DFT results

With PBEsol + Kubo-Greenwood, we obtain for randomly placed Si atoms on Co sites in Co in P63/mmc (12.0 per 100 lattice sites, begun with parallel moments, atoms at rest, averaged over directions) (remark: not checked against measurements) a residual resistivity of one spin channel alone (spin parallel to the starting moments) of 57 μΩ cm and a residual resistivity of one spin channel alone (spin antiparallel to the starting moments) of 210 μΩ cm.